{"compound": "MnAl₁₂", "space_group": "Im3̄", "system": "-0.75% (001) biaxial strain", "method": "rMS-RPBEl", "electronic density of states near the Fermi level (within about 0.4 eV) [states/eV per atom]": 0.275, "E_strained − E_unstrained [meV/atom]": 1.332, "half-trace of the in-plane stress tensor (compression negative) [GPa]": -1.683}
{"compound": "FeCoPt", "space_group": "Pnma", "system": "fixed FeCoNi cell", "method": "PBEsol", "electronic density of states near the Fermi level (within about 0.4 eV) [states/eV per atom]": 1.359, "spin polarization ratio near the Fermi energy [%]": 30.44, "arithmetic mean of the Voigt and Reuss shear moduli [GPa]": 137.0, "E_VRH [GPa]": 368.8, "largest local magnetic moment (spin contribution) [Bohr magnetons]": 1.862, "Poisson's ratio ν_H in the Hill approximation": 0.346}